Calculations on Sm2TiO5 (Pnma) with DFT (r2SCAN) yield an energy separation between the two highest valence bands of 0.00 eV.
With DFT (r2SCAN), we obtain for tetragonal Hf$_2$Au$_3$ (P4/nmm, No. 129) a worst-axis ρ$_{0λ}$ of 171 ×10⁻¹⁶ Ω m².
Calculations on EuAuSb (P63/mmc) with r2SCAN+rVV10 yield a site-projected magnetic moment of Eu of 6.89 μ_B and a site-projected magnetic moment of Sb of -0.04 μ_B.
With DFT (r2SCAN), we obtain for rhombohedral SrCaNBr (R3m, No. 160) a hole effective mass in the ab plane of 8.9 m_e and an effective hole mass along the crystallographic c axis of 34 m_e.
With DFT (r2SCAN), we obtain for Rb3Cu8S6 (C2/m) an imaginary part of the interband dielectric function at 0.5 eV of 4.7, an imaginary part of the interband dielectric function at 0.75 eV of 1.7, an imaginary part of the interband dielectric function at 1 eV of 1.4, an imaginary part of the interband dielectric function at 1.25 eV of 0.49, an imaginary part of the interband dielectric function at 1.5 eV of 1.1 and an imaginary part of the interband dielectric function at 2 eV of 1.6.
Calculations on tetragonal LaFeCoP$_2$ (I-4m2, No. 119) with DFT (r2SCAN) yield a bulk modulus of 135 GPa.
With DFT (r2SCAN), we obtain for tetragonal Nb$_2$NiPd (P4/mmm, No. 123) a reflectance dip wavelength of 450 nm and a reflectivity at the dip wavelength of 51 %.
Calculations on monoclinic Ca$_{11}$Fe$_2$N$_{10}$ (Cm, No. 8) with DFT (r2SCAN) yield a pressure derivative of the band gap of -69.4 meV/GPa, a computed change in band gap per unit volumetric strain of 4.00 eV, a computed direct band gap deformation potential ∂E$_g$,dir/∂ln V of 4.00 eV, a logarithmic volume derivative of the magnetic moment of 0.24 and a B of 57.6 GPa.